YPtSn in P-62m / PBEsol / density of states within about 0.2 eV of the Fermi level 0.314 states/eV per atom / shear modulus (Hill average) 59.64 GPa / Young's modulus (Hill average) 153.8 GPa / elastic constant C11 204.7 GPa / elastic constant C12 76.09 GPa / elastic constant C13 93.32 GPa